Calculations on the (100) surface plane of Ru5Rh (space group C2/m) (12.3 Å film) with DFT-PBEsol yield a density of electronic states g(E) within roughly 0.2 eV on either side of the Fermi level of 1.004 states/eV per atom.